PBE+D3(BJ) run on SnCdGe₂Te₂ (space group R3m), 2D sheet, 2 layers finished: electronic density of states near the Fermi level (within about 0.2 eV) = 0.352 states/eV per atom
GGA-PBE run on rutile HfO2 (space group P42/mnm), (001) surface, 4.9 Å film finished: conduction band minimum below the vacuum level = 2.2 eV [lab value: HfO2 (phase not stated): electron affinity = 2.7 eV]
GGA-PBEsol run on K3GaCl6 (space group Fm-3m) finished: ΔH_f = -1.6 eV per atom
GGA-PBE run on SnSi3Ge4 (space group Cm), neutral Si-on-Ge antisite (site 2 of 4), 32-atom cell finished: average nearest-neighbor outward relaxation at the defect site = -0.039 angstrom, displacement d_max of the most displaced host atom = 0.048 angstrom
r²SCAN run on Zr2NbCN2 (space group Imm2), (010) surface, 4.5 Å film finished: electron work function = 2.6 eV
GGA-PBE run on (112̄0)-oriented ordered In₀.₂₅Ga₀.₇₅As₀.₅Sb₀.₅ surface (space group P3m1), 10.7 Å film finished: ionization potential (IP) = 4.7 eV
HSE run on (0 1 0)-oriented MnMgS₂ surface (space group Cm), 7.3 Å film (remark: not the ground state) finished: ionization potential (IP) = 6.2 eV
LAK run on PdSr₂O₃ (space group Immm), Fe substitutional on Pd, 1 in 5 (remark: doubtful) finished: total spin moment m_s of the cell = 4 Bohr magnetons